{"compound": "Zr5Al2C3", "space_group": "C2/m", "system": "neutral carbon vacancy (VC) (site 1 of 2), supercell of 30 atoms", "method": "DFT-r2SCAN", "mean outward shift of the defect site's first shell of neighbours [Å]": 0.079, "largest shift of a host atom [Å]": 0.082}
{"compound": "CeLaH4", "space_group": "R-3m", "method": "DFT-PBE", "largest spin moment on one atom [μB]": 0.709}
{"compound": "LaB2C2", "space_group": "P4/mbm", "system": "phosphorus substituting for carbon (PC), doped with 25% phosphorus", "method": "DFT-PBEsol", "lattice constant a [Å]": 5.635, "lattice constant c [Å]": 3.935, "mean distance from the doped site to its 3 nearest neighbours [Å]": 1.870, "change in volume per atom [%]": 10.30}
{"compound": "Ni2CuSn", "space_group": "Ama2", "system": "(010) surface plane, d_slab = 9.2 Å", "method": "DFT-PBE", "work function [eV]": 4.49}